First-principles data

La2Pt2IBr (C2/m)
functional: HSE06+D3(BJ)
calculated band-gap energy: 1.50 eV

Zn6InSn (P-6m2)
functional: HSE06 hybrid DFT
remark: doubtful
average DOS within approximately ±0.2 eV of the Fermi level: 0.280 states/eV per atom

K2TeBr4I2 (C2/m, monoclinic)
functional: HSE06 hybrid DFT
calculated band-gap energy: 2.41 eV

Hf2ZrTi3N6 (C2/m)
functional: r2SCAN meta-GGA
remark: without LO-TO splitting
highest phonon wavenumber at q = 0 (without LO–TO splitting): 551 1/cm

BaAu2Al3 (P6/mmm, hexagonal)
functional: r2SCAN meta-GGA
intrinsic resistivity at 300 K: 16.0 micro-ohm cm

CsKCd2Cl4Br2 (I4/mmm, tetragonal)
functional: B3LYP
remark: doubtful: the cell and its end members may not have kept one structure
enthalpy of mixing ΔH_mix from the P4/mmm end members CsCdCl2Br and KCdCl2Br: 1.301 meV/atom

Ba2SnOS3 (Immm)
functional: PBEsol+U
softest optical mode frequency at q = 0 (negative if unstable): -68.37 1/cm

Ba2Rh (Fm-3m, cubic), at the lattice parameters of Sr2Rh
functional: HSE06 hybrid DFT
calculated band-gap energy: 0.00 eV

Y2RhPd (Fm-3m, cubic)
functional: vdW-DF3-opt2
volume: 20.4 A^3/atom

Ta2HfMoP4 (P3m1, trigonal)
functional: r2SCAN meta-GGA
formation energy from the elements: -0.99 eV atom⁻¹

cubic perovskite BaMoO3, under uniaxial strain of -1% in the [001] direction
functional: HSE06 hybrid DFT
remark: without LO-TO splitting
highest phonon wavenumber at q = 0 (without LO–TO splitting): 570 1/cm

CaFeO3 (Pm-3m, cubic), at the lattice parameters of BaFeO3
functional: v2-sregTM
calculated band-gap energy: 0.00 eV